First-principles data

Task: estimate the RPBE//rev-vdW-DF2 result for the reaction Rh(acac)(CO)2* + O* → Rh(CO)2* + CH3C(O)2CHC(CH3)O* on Rh(100) (acac: acetylacetonate) (remark: only an estimate, as no saddle converged).
Answer: barrier height from the separately adsorbed reactants 2.52 eV

Q: What does HSE06 ΔSCF on r²SCAN geometries give for F on C's site next to Mg on Si's site in 4H-SiC in P63mc (4H polytype, charge -1, on the C site with 4 Si at 1.89 Å and the Si site with 4 C at 1.89 to 1.90 Å, atom: F with 1 Si at 1.64 Å and 1 Mg at 1.90 Å, part of the defect) (remark: such values missed their lab check, which had only other elements)?
A: The ΔE_B(F 1s) relative to F_C (q = +1) is -1.24 eV.

Task: estimate the HISS result for H at an interstitial site in amorphous In-Sn oxide (In:Sn = 5:1 at. ratio) (averaged across sites) (remark: a learned potential made the glass; not checked against measurements; some of its traps are shallow in r2SCAN, and may ionise in a larger cell).
Answer: (+1/−1) level's depth below the conduction band minimum -0.86 eV and depth of the ε(+1/-1) transition level below the CBM, after any downhill hop at each charge -0.86 eV

Q: What does HISS give for interstitial oxygen near the interface between amorphous La2O3 and the underlying amorphous SiO2 (at a depth of 4.4 Å in amorphous La2O3 from interface 1, first shell of 2 La + 1 Si for defect charge +2 and 2 La + 1 Si for -2) (remark: one site in one model; includes a wider rearrangement of the stack; the defect moves or rebonds away from this site; not converged with the cell's size; its depth differs with its charge; the same calculation in HSE06 missed its lab check)?
A: The effective correlation energy U_eff at charge state +1 is -1.27 eV and the effective correlation energy U_eff at charge state 0 is 1.88 eV.

Q: What does PBEsol give for the band of the rock of NH2 bonded to Si (the 3rd highest in wavenumber of 3 such; one mode per cell) at the reacting site after the step N-HfCl(NH2)2* + NH3 → N-Hf(NH2)3* + HCl (earlier: HfCl4 binds at N-H and loses Cl as HCl, then NH3 replaces the grafted group's Cl with NH2, releasing HCl (twice)) on β-Si3N4(0001) with surface densities of 6.0 nm⁻² for NH2 and 6.0 nm⁻² for NH (lateral cell size 1.5 nm²) (remark: not checked against measurements; the product may have lower forms; less sure, as it couples to atoms that were held)?
A: The I_IR per cell (E ⊥ surface) is 5.0 km/mol.

Q: What does LDA on PBEsol geometries give for randomly placed Ta atoms on Al sites in RuAl in Pm-3m (11.8 per 100 lattice sites, or 24% of the Al sites)?
A: The g(E_F), electronic density of states per atom at the Fermi level is 0.55 states/(eV atom).

Q: What does r²SCAN on HSE06 geometries give for a Zn vacancy adjacent to S on the O site in wurtzite ZnO in P63mc (spin-1/2 center with charge +1 and roughly C1 symmetry)?
A: The total oxygen spin population is 0.47 electrons, the total sulfur spin population is 0.43 electrons and the total zinc spin population is 0.10 electrons.

Q: What does HSE06 give for Mo on In's site in zinc-blende InP in F-43m (net spin 2 μB at charge +1 and 1 μB at charge 0) (remark: such values missed their lab check)?
A: The emission FWHM at 0 K for electron capture in charge state +1 is 0.11 eV and the emission linewidth at 0 K for hole capture by the 0 charge state is 0.11 eV.

Q: What does r²SCAN ΔSCF on r²SCAN+rVV10 geometries give for a Zr atom (in C7H12NOZr; bonded to O, N and 5 C, and to 3 O of the surface) of the adsorbed product of the step O-Zr(C5H5)(NMe2)2* + H2O → O-Zr(C5H5)(NMe2)(OH)* + HNMe2 (earlier: ZrCp(NMe2)3 binds at O-H and loses NMe2 as HNMe2) on (0001) face of hexagonal-phase La2O3 after hydroxylation, with OH at an areal density of 10.0 nm⁻² (0.83 nm⁻² coverage) (remark: not checked against measurements; one of several forms of this termination; the surface is metastable, as it has a lower form; the product may have lower forms; less sure for a transition metal in a compound)?
A: The initial-state part of the Zr 3d5/2 shift (relative to Zr bonded to 3 N and 5 C in gaseous ZrCp(NMe2)3) is -0.11 eV.

Task: estimate the r²SCAN result for a Ga atom (bonded to 4 O; 3.60 Å from the defect) at interstitial H (charge +1; as a hydroxyl; nearest metals Ga at 2.4 Å, Ga at 2.5 Å, Ga at 2.5 Å, Ga at 2.6 Å and Ga at 3.0 Å) in amorphous form of Ga2O3 (remark: not checked against measurements; a learned potential made the glass; without the cell's charged background, about 0.2 eV higher per unit of positive charge; with the core hole its sign may differ).
Answer: initial-state Ga 1s core-level shift (CLS) from the mean Ga binding energy in the defect-free film -0.36 eV and defect-induced initial-state shift in the Ga 1s binding energy of the same atom -0.04 eV

Q: What does rev-vdW-DF2//r²SCAN+rVV10 give for the removal of one surface atom as HfF4(g) on reconstructed, F-bearing fluorinated monoclinic HfO2(-111) surface with 6.1 HF adsorbed per nm² (lateral cell area of 1.31 nm²) (remark: not checked against measurements; a rebuilt layer, which a real surface needn't reach; an upper bound)?
A: The energy of removal at the most favourable site found, using surface ligands where any are needed is 2.04 eV.

Q: What does DD-PBE0 give for the F_O defect in a-In-Zn-O (In/Zn = 5/1) (O site, original bond lengths 1.90 Å (Zn), 2.09 Å (In), 2.22 Å (In)) (remark: a learned potential made the glass; not checked against measurements; one site in one model)?
A: The Fermi level, counted upwards from the conduction band minimum, at which the ion takes two electrons and parts into a neutral O vacancy and a distant ion (charge +1) is 1.54 eV.